According to DFT-LDA, Mo on the Ge site (Mo_Ge) in Ni₂Ge (space group P6₃/mmc) (16.7% Mo doping) has a density of states within about 0.4 eV of the Fermi energy of 0.651 states/eV per atom. At the DFT (PBEsol) level, a neutral missing Au atom (v_Au) (next to 12 Au) in Au₄Ag (space group I4/mmm) (25 atoms per supercell) shows a density of states within about 0.4 eV of the Fermi energy of 0.260 states/eV per atom. At the r2SCAN meta-GGA level, the (100) face of Fe₂TlSe₂ (space group I4/mmm) (7.2 Å thick layer) shows a work function Φ of 4.2 eV. At the rSCAN level, a two-dimensional crystal of SiSe₂ (space group P4̄m2) (3 layers thick) shows an electron affinity (EA) of 3.7 eV.